{"formula": "tetragonal Ni5FeCo4", "sg": "P4/mmm, #123", "xc": "MEAM (force field)", "average volume per atom [Å³ per atom]": 11.2}
{"formula": "hexagonal WS2", "sg": "P-6m2, #187", "xc": "rev-vdW-DF2", "CBM effective mass [m_e]": 0.56}
{"formula": "orthorhombic VCr2InB4", "sg": "Pmmm, #47", "xc": "MS1", "electronic density of states near the Fermi level (within about 0.2 eV) [states/eV per atom]": 0.482}
{"formula": "hexagonal LiS", "sg": "P6_3/mmc, #194", "case": "+4.5% equibiaxial strain in (0001), other strain components zero", "xc": "HSE", "calculated band gap [eV]": 2.49}
{"formula": "monoclinic NiAl2Se4", "sg": "C2/m, #12", "case": "keeping the NiCo2Se4 lattice", "xc": "LDA", "electronic density of states near the Fermi level (within about 0.2 eV) [states/eV per atom]": 0.391}
{"formula": "tetragonal Fe3CoMnNi", "sg": "P4mm, #99", "case": "+0.8% (001) biaxial strain", "xc": "GGA-PBEsol", "lattice parameter a [Å]": 2.826, "cell parameter along the c axis [Å]": 8.297, "mass per unit volume [g/cm³]": 8.523, "avg. NN distance r_NN [Å]": 2.419, "minimum first-shell distance around Mn [Å]": 2.400, "d_max from Mn to its first coordination shell [Å]": 2.437}
{"formula": "montroydite (HgO)", "sg": "Pnma", "case": "-0.75% uniaxial strain along [100]", "xc": "r2SCAN+rVV10", "remark": "doubtful", "hole effective mass (harmonic mean over directions) [m_e]": 1.218}
{"formula": "triclinic C12H11Cl3CoN6", "sg": "P-1, #2", "case": "at 3 gigapascals", "xc": "r2SCAN+D3(BJ)", "remark": "without LO-TO splitting", "highest phonon wavenumber at q = 0 (without LO–TO splitting) [cm⁻¹]": 3332}
{"formula": "monoclinic Li8Se3SO16", "sg": "P2, #3", "xc": "LDA", "CBM effective mass [m_e]": 0.77}
{"formula": "B20 CrGe", "sg": "P2_13, #198", "case": "uniaxial strain ε = +1.5% along [111]", "xc": "SevenNet-l3i5 (machine-learned potential)", "average volume per atom [Å³ per atom]": 13.7}
{"formula": "orthorhombic Hg4ZnSe4Te", "sg": "Imm2, #44", "xc": "PET-OMat-S+D3(BJ) (machine-learned potential)", "average volume per atom [Å³ per atom]": 29.2}
{"formula": "monoclinic AuZnI3", "sg": "C2/m, #12", "xc": "evGW0@r2SCAN", "remark": "doubtful: the cell's symmetry or starting geometry may have kept it from a lower structure", "strong-absorption onset (α = 10 μm⁻¹) [eV]": 2.829, "reflectance at 589 nm [%]": 19.91, "real part of the complex refractive index at 589 nm": 2.611, "extinction coefficient at 589 nm": 0.018, "real part of the complex refractive index at 193 nm": 2.390, "extinction coefficient at 193 nm": 1.136}